Calculated properties

At the r²SCAN+rVV10 level, Nb₂S₆Ta (C2/m) shows a reflectance (450 nm) of 24 %, a reflectance (550 nm) of 33 %, a reflectance (633 nm) of 43 % and a reflectance (650 nm) of 44 %.
According to HSE06, CoO₆ReSr₂ (P2₁/c) has a calculated least direct gap of 1.03 eV.
According to r2SCAN, N₂NbOY (Pmc2₁) has an energy above hull of 64 meV/atom, a cohesive energy of 6.69 eV/atom and a density of 5.75 g/cm³.
According to r2SCAN, F₆In₃Li (Fm-3m) has an energy of formation of -2.45 eV per atom.
According to r2SCAN, EuGeNi₂Si (I4mm) has a net moment of 0.00 μB per atom.
According to r2SCAN, Ga₂Ni₅Si (I4/mmm) has an interband ε2 (3 eV) of 8.2 and an interband ε2 (5 eV) of 11.
According to r²SCAN+U+rVV10, Br₈K₃NiTl₃ (R-3m) has an electron density of states mass of 5.3 m_e, an effective density of conduction states at 300 K of 3.1e+20 per cm³, a distance to the next conduction band of its spin of 0.00 eV, a hole mass of 1.1 m_e, a hole density of states mass of 1.2 m_e and an effective density of valence states at 300 K of 3.3e+19 per cm³.
At the r²SCAN+rVV10 level, pentahydrite (MgSO₄·5H₂O) shows a mean Bader charge (Mg) of 1.79 e, a mean Bader charge (H) of 0.64 e, a mean Bader charge (S) of 4.09 e and a mean Bader charge (O) of -1.36 e.